[r2SCAN meta-GGA] Rh3Ir4 (space group I4/mmm), 193Ir Mössbauer spectrum: average isomer shift relative to Ir metal = 0.32 mm/s
[r2SCAN meta-GGA] GdIrIn (space group P-62m), 193Ir Mössbauer spectrum: average isomer shift relative to Ir metal = 1.11 mm/s
[r2SCAN meta-GGA] WNi5Ir6 (space group Immm), 193Ir Mössbauer spectrum: average isomer shift relative to Ir metal = 0.63 mm/s
[r2SCAN meta-GGA] LaIr3 (space group R-3m), 193Ir Mössbauer spectrum: average isomer shift relative to Ir metal = 0.97 mm/s
[r2SCAN meta-GGA] Rh2Ir9Pt (space group P4/mmm), 193Ir Mössbauer spectrum: average isomer shift relative to Ir metal = 0.07 mm/s
[r2SCAN meta-GGA] MgTi2CrIr2Al2 (space group P-4m2), 193Ir Mössbauer spectrum: average isomer shift relative to Ir metal = 0.97 mm/s
[r2SCAN meta-GGA] Sr2MnIr4Ge3 (space group P-4m2), 193Ir Mössbauer spectrum: average isomer shift relative to Ir metal = 0.28 mm/s
[r2SCAN meta-GGA] SrIr6Ge3Si (space group P-6m2), 193Ir Mössbauer spectrum: average isomer shift relative to Ir metal = -0.91 mm/s
[r2SCAN meta-GGA] LiIr5Be6 (space group Immm), 193Ir Mössbauer spectrum: average isomer shift relative to Ir metal = -0.04 mm/s
[r2SCAN meta-GGA] Ru3Ir7 (space group C2/m), 193Ir Mössbauer spectrum: average isomer shift relative to Ir metal = 0.46 mm/s
[r2SCAN meta-GGA] Ru2Ir (space group Cm), 193Ir Mössbauer spectrum: average isomer shift relative to Ir metal = 0.78 mm/s
[r2SCAN meta-GGA] Fe3Ir4Al8 (space group Pm-3m), 193Ir Mössbauer spectrum: average isomer shift relative to Ir metal = 0.65 mm/s
[r2SCAN meta-GGA] La2Ir5AlB2 (space group P4/mbm), 193Ir Mössbauer spectrum: average isomer shift relative to Ir metal = -0.12 mm/s
[r2SCAN meta-GGA] Fe2NiIr5 (space group I4/mmm), 193Ir Mössbauer spectrum: average isomer shift relative to Ir metal = 0.54 mm/s
[r2SCAN meta-GGA] La2Ir3ZnGe4 (space group P-4m2), 193Ir Mössbauer spectrum: average isomer shift relative to Ir metal = 0.32 mm/s
[r2SCAN meta-GGA] LaSc2Ir9 (space group R-3m), 193Ir Mössbauer spectrum: average isomer shift relative to Ir metal = 0.94 mm/s
[r2SCAN meta-GGA] La2Ir4AlSi3 (space group P-4m2), 193Ir Mössbauer spectrum: average isomer shift relative to Ir metal = 0.69 mm/s
[r2SCAN meta-GGA] LaIr2Sn2 (space group P4/nmm), 193Ir Mössbauer spectrum: average isomer shift relative to Ir metal = -0.24 mm/s
[r2SCAN meta-GGA] La2NiIr3Si4 (space group P-4m2), 193Ir Mössbauer spectrum: average isomer shift relative to Ir metal = 1.02 mm/s
[r2SCAN meta-GGA] Ca2NiIr3Sb4 (space group P-4m2), 193Ir Mössbauer spectrum: average isomer shift relative to Ir metal = -0.12 mm/s
[r2SCAN meta-GGA] Ti2FeNiIr2Ga2 (space group P-4m2), 193Ir Mössbauer spectrum: average isomer shift relative to Ir metal = 0.83 mm/s
[r2SCAN meta-GGA] Cr3Ir5 (space group I4/mmm), 193Ir Mössbauer spectrum: average isomer shift relative to Ir metal = 0.86 mm/s
[r2SCAN meta-GGA] VIr3Al2 (space group P4/mmm), 193Ir Mössbauer spectrum: average isomer shift relative to Ir metal = 0.24 mm/s
[r2SCAN meta-GGA] V2Ir3Pt (space group Cmmm), 193Ir Mössbauer spectrum: average isomer shift relative to Ir metal = 0.69 mm/s
[r2SCAN meta-GGA] GdUIr2 (space group P21/m), 193Ir Mössbauer spectrum: average isomer shift relative to Ir metal = 2.64 mm/s
[r2SCAN meta-GGA] Cr2RuIr9 (space group P4/mmm), 193Ir Mössbauer spectrum: average isomer shift relative to Ir metal = 0.56 mm/s
[r2SCAN meta-GGA] La4Ir3Ga16 (space group P4/mmm), 193Ir Mössbauer spectrum: average isomer shift relative to Ir metal = -0.26 mm/s
[r2SCAN meta-GGA] VIr2Pt (space group Ama2), 193Ir Mössbauer spectrum: average isomer shift relative to Ir metal = 0.49 mm/s
[r2SCAN meta-GGA] MgHf2MnIr2Al2 (space group P-4m2), 193Ir Mössbauer spectrum: average isomer shift relative to Ir metal = 0.89 mm/s
[r2SCAN meta-GGA] V5FeIr4 (space group P4/mmm), 193Ir Mössbauer spectrum: average isomer shift relative to Ir metal = 1.29 mm/s
[r2SCAN meta-GGA] Co3RhIr12 (space group P4/mmm), 193Ir Mössbauer spectrum: average isomer shift relative to Ir metal = 0.37 mm/s
[r2SCAN meta-GGA] MnNiIr2 (space group I-4m2), 193Ir Mössbauer spectrum: average isomer shift relative to Ir metal = 0.69 mm/s